DFT results

Formula; Symmetry; Theory; Remark; Energy relative to the composition-weighted average of LaScO2Se and LaScO2S in their Cmcm forms [meV per atom]
La2Sc2O4SeS; Amm2, orthorhombic; HSE06; doubtful: the cell and its end members may not have kept one structure; 2.735